Calculated properties

A sheet of SnSe was studied in r2SCAN meta-GGA (remark: doubtful: it relaxed to a cell whose proportions differ from the given one's by over 8%), where its ionization energy equals 4.74 eV.
Within DFT (PBE), a sheet of MgSn5O6 (remark: doubtful) is found to have an ionization energy of 5.01 eV.